Formula  Symmetry  System  Functional  Remark  Result
Na3MoO3F3  R3  neutral F vacancy, 30-atom cell  r²SCAN+rVV10  -  total magnetization of the cell 1 μ_B
K2NaBi  P63/mmc  neutral sodium vacancy, 32-atom cell  r²SCAN+rVV10  -  total magnetization of the cell 1 μ_B; maximum local spin moment 0.200 μ_B
Ba2Ag2SeTeF2  P4mm  neutral Ag-on-Se antisite, 32-atom cell  EV93  doubtful  total magnetization of the cell 0.995 μ_B
Sr3Ca3As4P2  P-62m  neutral phosphorus vacancy, 36-atom cell  r²SCAN  -  total magnetization of the cell 1 μ_B; maximum local spin moment 0.096 μ_B
In3P2As  P63mc  neutral phosphorus vacancy (site 1 of 2), 36-atom cell  SCAN0  doubtful  total magnetization of the cell 0.500 μ_B; maximum local spin moment 0.062 μ_B
ordered W0.25Mo0.75Se1.75Te0.25  Pm  neutral molybdenum vacancy (next to 6 Se), 24-atom cell  HSE06+D3(BJ)  doubtful  total magnetization of the cell 0.500 μ_B; maximum local spin moment 0.139 μ_B
monoclinic InVO4  C2/m  germanium-on-indium substitution (site 2 of 2), 1 in 4  optB88-vdW  -  total magnetization of the cell 0.999 μ_B; maximum local spin moment 0.338 μ_B
CrI3  P-31m  neutral chromium vacancy, 24-atom cell  PBEsol+SOC  doubtful: the moment doesn't fit the electron count, so bands are partly filled on this k-mesh  total magnetization of the cell 13.36 μ_B; maximum local spin moment 2.969 μ_B; magnitude of the largest atomic orbital magnetic moment 0.076 μ_B